First-principles data

We ran r2SCAN+U on NaTiF<sub>4</sub> (#60) (temperature: 300 K) and found that its κ<sub>L</sub> along a in a single 100 nm grain is 2.2 W/m·K, its lattice thermal conductivity along the b axis within a single 100 nm grain is 2.7 W/m·K and its intragranular κ<sub>lat</sub> along the c axis (grain size 100 nm) is 1.4 W/m·K.
When electrons in DyRh3Si2 (No. 191) is calculated with r2SCAN + SOC (remark: The undoped crystal's own electrons and holes change the coefficient by 10 μV/K or more up to 10²¹ per cm³ at 300 K, up to 10²¹ at 600 K and up to 10²¹ at 900 K, and the second set's often at heavier doping and lower temperature too. Those values hang on the overlap, and on giving electrons and holes the same relaxation time), the largest ratio of power factor to scattering time at 300 K is 1.3 ×10¹⁰ W/(m K² s), the largest ratio of power factor to scattering time at 600 K is 3.0 ×10¹⁰ W/(m K² s) and the largest ratio of power factor to scattering time at 900 K is 3.9 ×10¹⁰ W/(m K² s).
When glaserite-type K<sub>3</sub>YV<sub>2</sub>O<sub>8</sub> is calculated with r2SCAN meta-GGA, the V–O nearest-neighbor distance is 1.64 angstrom, the Y–O nearest-neighbor distance is 2.24 angstrom and the K–O nearest-neighbor distance is 2.55 angstrom.
When Pt<sub>5</sub>HgP (#123) is calculated with PBEsol + SOC, the Drude plasma frequency is 3.8 eV, the rms Fermi velocity is 0.43 ×10⁶ m/s, the density of states at the Fermi level for both spins is 0.46 per eV per atom, the EPC constant λ is 0.28, the transport e-ph coupling strength (λ<sub>tr</sub>) is 0.27 and the median phonon energy weighted by α_tr²F(ω)/ω is 10 meV.
When Pu2C3-type Y<sub>2</sub>C<sub>3</sub> is calculated with r2SCAN meta-GGA (remark: has imaginary modes), the min. phonon freq. (imag. as negative) is -93 cm⁻¹.
When Ba2Cu3O4F2 (I4/mmm) is calculated with r2SCAN meta-GGA, the one-dimensional rms displacement of Ba atoms at 298 K is 0.108 angstrom, the one-dimensional rms displacement of Cu atoms at 298 K is 0.097 angstrom, the one-dimensional rms displacement of O atoms at 298 K is 0.126 angstrom and the one-dimensional rms displacement of F atoms at 298 K is 0.147 angstrom.
We ran r2SCAN meta-GGA on Ba<sub>2</sub>MgReN<sub>4</sub> (#11) (temperature: 300 K) (remark: metallic, and in good metals electrons carry most of the heat; the lattice part leaves out scattering by electrons, so may be too high) and found that its lattice thermal conductivity along the a axis is 4.1 W/m·K, its κ<sub>L</sub> along b is 5.5 W/m·K and its κ<sub>L</sub> along c is 4.6 W/m·K.
When MgCdSeS (P3m1) (at 300 K) is calculated with r2SCAN+rVV10, the lattice thermal conductivity is 9.1 W/m·K, the lattice thermal conductivity κ<sub>l</sub> in the absence of isotopic disorder is 9.4 W/m·K, the lattice thermal conductivity at a grain size of 100 nm is 5.4 W/m·K, the lattice thermal diffusivity (D<sub>lat</sub>) is 6.0 mm²/s, the volumetric specific heat at constant volume is 1.51 MJ/(m³ K) and the anharmonic linewidth/frequency (heat-capacity-weighted, %) is 1.5.
When N 1s core-level photoemission in ordered In<sub>0.75</sub>Ga<sub>0.25</sub>N (#8) (reference: TiN, in space group 225) is calculated with r2SCAN meta-GGA, the binding energy with respect to the top of the valence band is 395.35 eV, the core-level shift (CLS) is -1.82 eV, the initial-state component of the XPS chemical shift is -2.11 eV and the core-hole screening contribution to the binding energy shift is 0.29 eV.
When Na<sub>2</sub>Cu(NO<sub>3</sub>)<sub>4</sub> (#14) is calculated with r2SCAN meta-GGA, the distance to the convex hull is 0.0 meV/atom, the cohesion energy is 3.83 eV atom⁻¹ and the mass per unit volume is 2.47 g/cm3.
We ran r2SCAN meta-GGA on Mg2NbN3 (C2/c) and found that its volume per atom is 12.3 Å³ per atom.
When holes in Sc2Se2S (C2/m) is calculated with HSE06 + SOC, the thermopower S with 1e+18 carriers/cm³ at 300 K is 440 uV/K, the thermopower S with 1e+19 carriers/cm³ at 300 K is 250 uV/K, the thermopower S with 1e+20 carriers/cm³ at 300 K is 96 uV/K and the thermopower S with 1e+21 carriers/cm³ at 300 K is 30 uV/K.
We ran r2SCAN meta-GGA on zinc blende AlP and found that its conduction band edge slope dE_c/dT at 300 K with fixed lattice parameters is -0.13 meV/K, its zero-point renormalization of the conduction band minimum at fixed lattice parameters is -41 meV and its phonon-induced CBM shift at T = 300 K in a fixed cell is -63 meV.
We ran r2SCAN and r2SCAN+rVV10 on BaSr2As2 (P-3m1) and found that its ion-clamped dielectric constant is 6.53, its ε<sub>0</sub> − ε<sub>∞</sub> is 7.79, its refractive index (RI) is 2.56, its optical birefringence is 0.069, its reflectance in the transparent region below the gap is 0.191 and its electronic polarisability is 27.7 Å³ per formula unit.
We ran r2SCAN+U on Ni2SiO4 (Pnma) and found that its mass-specific isochoric heat capacity at 298 K is 0.581 J g⁻¹ K⁻¹.
We ran HSE06 + SOC on CB electrons in AgGaGeSe<sub>4</sub> (#82) and found that its thermopower S with 1e+18 carriers/cm³ at 900 K is -460 uV/K, its thermopower S with 1e+19 carriers/cm³ at 900 K is -272 uV/K, its thermopower S with 1e+20 carriers/cm³ at 900 K is -148 uV/K and its thermopower S with 1e+21 carriers/cm³ at 900 K is -96 uV/K.